## ordered Ga₀.₇₅Al₀.₂₅P (space group P-43m, No. 215), Cr_{Al} center, ordered alloy
DFT (r2SCAN) results
closest chromium–phosphorus distance, charge state -2: 2.39 Å
off-center distance of the Cr dopant, charge state -2: 0.01 Å